DFT results

| compound | symmetry | method | formation enthalpy [eV atom⁻¹] |
|---|---|---|---|
| ScRu4Ga3 | Pmmm | DFT-r2SCAN | -0.43 |